First-principles data

calcium palladium sulfide (CaPd3S4) [Pm-3n, #223] by r2SCAN -> absorptive part of the interband relative permittivity at 3 eV 11, absorptive part of the interband relative permittivity at 5 eV 5.0
Na4SiSe4 [Pnma, #62] by r2SCAN+rVV10 -> K0 22 GPa